First-principles data

Ta12As9S8 in R3m by r²SCAN -> volume 18.4 Å³ per atom